Computed values

DFT (r2SCAN) gives the (10-10) surface of Hf2ZrTaFe8 (P3m1) a surface energy of 2.5 J/m^2.

DFT (r2SCAN) predicts that Ga$_2$MoO$_5$ (P2$_1$/c, No. 14) has an average volume per atom of 10 Å^3/atom.

r2SCAN+U predicts that Ag$_2$Fe$_2$ZrO$_5$ (C2/m, No. 12) has a formation energy per atom of -1.9 eV atom⁻¹.

PBEsol+DMFT at 1200 K with a fixed double counting, paramagnetic predicts that Heusler Co2MnSi (Fm-3m) (double counting: fixed, kelvin: 1200) has a DMFT spectral gap in the paramagnetic state of 0.0 eV, a DMFT long-time local moment along one axis in the paramagnetic state, maximum over sites of 3.20 Bohr magnetons and a max. local √⟨m_z²⟩ (DMFT) of 3.40 Bohr magnetons. In the lab, Co2MnSi (full-Heusler, Fm-3m) shows a band gap of 0 eV (metallic, no gap).